Calculations on polar orthorhombic (Pca21) ZrO2 with Se on 6.25% of the anion sites (stress-free, Zr32O60Se4 cell) with HSE06 yield a tr(ε^S)/3 (static, relative) of 29.0, a long-axis (a) static dielectric constant, strain-clamped of 24.7, a κ along b (static, fixed strain) of 27.3 and a polar-axis (c) static dielectric constant, strain-clamped of 35.1.
With LDA, we obtain for polar orthorhombic HfO2 (space group Pca2_1) with 3.12% of the cations replaced by La and 3.12% by Ta (stress-free, one quasi-random Hf30LaTaO64 cell) a tr(ε^S)/3 (static, relative) of 21.9, a long-axis (a) static dielectric constant, strain-clamped of 19.7, a κ along b (static, fixed strain) of 24.4 and a polar-axis (c) static dielectric constant, strain-clamped of 21.8.